[DFT (r2SCAN)] trigonal W2C (P-31m), O bound to the W vacancy, O adjacent to 3 W and 1 C: O LVM energy (lowest of 3 modes, fixed host) = 54 meV, O LVM energy (middle of 3 modes, fixed host) = 55 meV, energy of the highest of the three local vibrational modes of O in a frozen host lattice = 78 meV
[DFT (r2SCAN)] tetragonal Nb4N3 (I4/mmm), oxygen at an interstitial site, ground-state site, O displaces host N from its site, 6-fold Nb coordination, ejected N off the lattice: O LVM energy (lowest of 3 modes, fixed host) = 42 meV, O LVM energy (middle of 3 modes, fixed host) = 45 meV, energy of the highest of the three local vibrational modes of O in a frozen host lattice = 52 meV